DFT results

With r2SCAN+U, we obtain for LaCrSbO<sub>6</sub> (space group C2, #5) a calculated smallest direct band-gap energy E<sub>g</sub>,dir of 1.27 eV. Calculations on Cu(OH)F (copper(II) hydroxyfluoride) (space group P2<sub>1</sub>/c, #14) with r2SCANh yield a calculated smallest direct band-gap energy E<sub>g</sub>,dir of 2.86 eV and a calculated density of 4.61 g/cm^3.